First-principles data

tetragonal Pb$_{3}$O$_{4}$ (lead(II,IV) oxide) [P4$_{2}$/mbc], Ag$_{Pb}$ (6-fold site), 1 of 12 replaced by DFT (r2SCAN) => lattice constant a 8.741 Å, unit-cell parameter c 6.677 Å, ⟨d$_{NN}$⟩ (dopant site, 6-fold coordination) 2.258 Å, relative variation of the volume per atom -2.989 %
tetragonal Mg$_{4}$RhNi [P4/mmm] by DFT (r2SCAN) => lattice constant a 3.135 Å, unit-cell parameter c 10.20 Å
SnAl4O7 [Pmn21] by hybrid DFT (HSE06) => lattice constant a 12.69 Å, b-axis lattice constant 5.189 Å, unit-cell parameter c 5.003 Å
monoclinic Cd$_{2}$Zn$_{3}$Se$_{2}$Te$_{3}$ [Cm], S$_{Se}$ (next to 2 Cd and 2 Zn), 1 of 6 replaced by DFT (r2SCAN) => lattice constant a 14.23 Å, b-axis lattice constant 4.318 Å, unit-cell parameter c 10.54 Å, ⟨d$_{NN}$⟩ (dopant site, 4-fold coordination) 2.471 Å, relative variation of the volume per atom -0.886 %
cubic U$_{3}$Bi$_{4}$ [I-43d], Sn$_{Bi}$, with 12.5% tin by DFT (PBEsol) => lattice constant a 9.188 Å, ⟨d$_{NN}$⟩ (dopant site, 9-fold coordination) 3.256 Å, relative variation of the volume per atom -0.906 %
orthorhombic SbAsTe$_{3}$ [Pnma], Cl$_{Te}$ (next to 1 As and 2 Sb), 1 of 24 replaced by r2SCAN+D3(BJ) => lattice constant a 10.26 Å, b-axis lattice constant 4.175 Å, unit-cell parameter c 14.66 Å, ⟨d$_{NN}$⟩ (dopant site, 3-fold coordination) 2.886 Å, relative variation of the volume per atom -0.239 %
nevskite (bismuth monoselenide) by r2SCAN+D3(BJ) => lattice constant a 4.210 Å, unit-cell parameter c 23.42 Å [observed: a = 5.99 Å (298 K)]
trigonal Pt$_{2}$Al$_{3}$ [P-3m1], Ga$_{Al}$ (6-fold site), 1 of 27 replaced by DFT (r2SCAN) => lattice constant a 4.211 Å, unit-cell parameter c 5.190 Å, ⟨d$_{NN}$⟩ (dopant site, 6-fold coordination) 2.592 Å, relative variation of the volume per atom 0.108 %